{"compound": "the aqueous cleavage of the Al-O bond of Al(OH)F(H2O)-OAl(OH)2(H2O) (a cluster model of Al2O3) by HF", "system": "3 further explicit waters, etchant at 1 mol/L, a path on which the metal first binds the new group", "method": "r2SCAN-D4/SMD//B3LYP-D4", "remark": "this method missed its lab check; the change with temperature is unreliable; the metal has fewer neighbors than in many solids, so may react far more easily than its film; the metal may hold too few waters; ωB97M-V's barriers on metals are below measured ones; forms with a further bridge, which can be much lower, were left out", "common logarithm of the transition-state theory (TST) rate per bond per second in 1 molar etchant at 80 °C": 5.9}
{"compound": "Mo substituting for Al at the coincidence interface of NiAl(110) with N-terminated wurtzite AlN(000-1)", "system": "most stable site, one solute atom per 0.93 nm², matched at 8:11 surface cells, rotated by 12.4°, AlN strained by 3.7% and -2.7%", "method": "DFT (r2SCAN)", "remark": "an idealized interface, with no sites tried inside the AlN", "solute-to-nearest-Ni distance for the Mo solute [Å]": 2.36, "solute-to-nearest-Al distance for the Mo solute [Å]": 2.80, "atomic volume of the Mo solute (Voronoi) [Å3]": 12.1}
{"compound": "unmodified copper (100)", "system": "ordered monolayer of the thiol C11H22S (R-SH → RS* + ½ H2, R = undec-10-enyl)", "method": "BEEF-vdW on rev-vdW-DF2 geometries", "remark": "not checked against measurements; without the metal adatoms that real thiolates bind; a small difference, which magnifies errors", "differential reaction energy per molecule from 3.94 to 4.51 molecules/nm² (negative = favorable) [eV]": -1.9, "differential reaction energy per molecule from 4.51 to 5.26 molecules/nm² (negative = favorable) [eV]": -0.6}
{"compound": "amorphous In-Ga-Zn oxide (In:Ga:Zn = 1:1:2)", "system": "Zn atom (bonded to 4 O; 2.99 Å from the defect) at interstitial H (charge +1; as a hydroxyl; nearest metals Ga at 2.5 Å, In at 2.6 Å, In at 2.7 Å, Ga at 2.9 Å and Zn at 3.0 Å)", "method": "HSE06 on r2SCAN geometries", "remark": "such values missed their lab check; a learned potential made the glass", "QCC C_Q for Zn-67 [MHz]": -11.8}
{"compound": "amorphous Si2N2O with 1.7 NH2, 3.4 OH and 3.4 NH per nm²", "system": "etch step (*NH)2(*O)Si(OH) + H2O(g) → (*NH)(*O)Si(OH)2 + *NH2 (H2O breaking the Si-N back bond, with a neighbouring group of the surface as the proton's relay), at the Si that starts bonded to O at 1.62, O at 1.66, N at 1.70 and N at 1.73 Å, whose 1.73 Å bond breaks, 1.18 nm² cell", "method": "RPBE//r2SCAN+rVV10", "remark": "not checked against measurements; one patch of a glass that a learned potential made; one site of one small amorphous model; the surface is metastable, as it has a lower form", "adsorption energy of the pre-reaction complex (negative if exothermic) [eV]": -0.28, "ΔE_r for the best of the sites examined (separated reactants to product) [eV]": -0.27}
{"compound": "single Bi adatom at a type-A step edge (square microfacet) of Zn(0001)", "method": "r2SCAN+rVV10", "energy at the lower step edge relative to the terrace [eV]": -1.136}
{"compound": "BN", "space_group": "F-43m", "system": "C on N's site, net spin 1 μB at charge 0 and 0 μB at charge -1", "method": "HISS", "remark": "such barriers missed their lab check, and real ones can be far lower", "Marcus barrier height for hole trapping at the defect with charge -1 [eV]": 0.03}
{"compound": "BCl3/H-diamond(111) adsorption system (one H per top C atom)", "system": "molecular adsorption, coverage 1.14 nm⁻²", "method": "rev-vdW-DF2//r2SCAN+rVV10", "remark": "not checked against measurements", "adsorption energy, defined as E(adsorbate/surface) − E(surface) − E(free adsorbate) [eV]": -0.28}
{"compound": "N on O's site with added H near the interface of amorphous SiO2 on amorphous InGaZnO4", "system": "1.1 Å into the amorphous InGaZnO4 from interface 2", "method": "HISS", "remark": "one site in one model; the defect moves or rebonds away from this site; an unsure charge correction; the passivant doesn't stay bonded at the defect; its depth differs with its charge; not checked against measurements", "hydrogen binding energy (positive when bound, relative to the free atom) for a charge-conserving reaction at q = +4 [eV]": 2.00}
{"compound": "Ru(0001) fully covered with fcc-site H", "system": "C atom (in a molecule with no bond to the surface; bonded to H and 2 C; one of 4 alike) of intact adsorbed benzotriazole, areal coverage of 0.99 per square nanometer", "method": "RPBE ΔSCF on r2SCAN+rVV10 geometries", "remark": "its lab check passed, but had no case like this; a charge-transfer final state, so the main line may lie higher", "binding energy of the C 1s photoemission line (zero at the Fermi level, calibrated using one measured line) [eV]": 284.16}
{"compound": "amorphous Al2O3 with 7.2 OH per nm²", "system": "C atom (in C11H24N3Zr; bonded to H, 2 C and Zr; one of 5 alike) of reacted ZrCp(NMe2)3 (turned into C11H24N3Zr (with H from the slab, on O)), coverage 0.45 per nm²", "method": "r2SCAN ΔSCF on r2SCAN+rVV10 geometries", "remark": "its lab check passed, but had no case like this; one small patch, and a learned potential made the glass; the surface is metastable, as it has a lower form; other products may be lower", "E_B(C 1s) (adsorbate-free surface E_vac = 0, calibrated to one experimental line) [eV]": 290.36}
{"compound": "InAl3P4", "space_group": "P-43m, no. 215", "system": "substitutional chromium impurity at the indium site (Cr(In)), ordered alloy", "method": "DFT (r2SCAN)", "local magnetic moment on the Cr atom in charge state -1, within its PAW sphere [μ_B]": 3.18, "local magnetic moment on the Cr atom in charge state -2, within its PAW sphere [μ_B]": 3.47}
{"compound": "HF + Ge(GeH3)(OGeH3)3 reaction yielding GeF(OGeH3)3 + GeH4 in water", "system": "1 M undissociated species in pure water, implicit solvent only", "method": "PBE0-D3(BJ)/SMD//B3LYP-D4", "remark": "checked against only a few measurements; the continuum hydrates HF too weakly", "Gibbs free energy change for the reaction at 25 °C [kJ/mol]": -27.2}
{"compound": "hydroxylated α-cristobalite SiO2(101) (single silanols, 4.9 OH/nm²)", "system": "C atom (in C12H14O3Y; bonded to H, O and 2 C) of the adsorbed product of the step O-Y(MeCp)2* + O3 → O-Y(MeCp)(MeCpO3)* (earlier: Y(MeCp)3 binds at O-H and loses MeCp as MeCpH), areal coverage of 0.61 per square nanometer", "method": "HSE06 ΔSCF on r2SCAN+rVV10 geometries", "remark": "its lab check passed, but had no case like this; the product may have lower forms", "E_B(C 1s) (adsorbate-free surface E_vac = 0, calibrated to one experimental line) [eV]": 291.83}
{"compound": "the reaction Co(Me-amd)2* → Co(CH3NC(CH3)NCH2)(Me-amd)* + H* on Co/Si-terminated CoSi(100) precovered with 14.1 Si per nm²", "system": "1.56 nm² cell, Me-amd: N,N'-dimethylacetamidinate", "method": "harmonic transition-state theory on r2SCAN+rVV10//rev-vdW-DF2", "remark": "the same calculation in rev-vdW-DF2 missed its lab check on clean surfaces' barriers; the surface itself rearranges; the slab's lower magnetic state isn't used; may be too fast, as any rise to the separated fragments isn't counted; may be bound too weakly, as this method favours another spin", "log10 of the forward rate constant in s⁻¹ at 200 °C": -0.9, "log10 of the forward rate constant in s⁻¹ at 300 °C": 1.5, "log10 of the forward rate constant in s⁻¹ at 400 °C": 3.2, "log10 of the probability of reaction per surface impingement from the gas at 300 °C": 0.0}
{"compound": "single V adatom on clean RuAl(110)", "method": "transition-state theory on rev-vdW-DF2", "remark": "the same calculation in r2SCAN+rVV10 missed its lab check on barriers; a lower route may have been missed; functionals disagree on its spin", "Γ_hop per path in the easiest direction at 25 °C [s⁻¹]": 3.9e-09, "Γ_hop per path in the easiest direction at 100 °C [s⁻¹]": 8e-05, "Γ_hop per path in the easiest direction at 250 °C [s⁻¹]": 6.6, "Γ_hop per path in the easiest direction at 400 °C [s⁻¹]": 3500}